Computed values

## Co2GaAl (P4/mmm), (110) surface, 6.1 Å film
PBE results
DOS within ~0.2 eV of EF: 0.958 states/eV per atom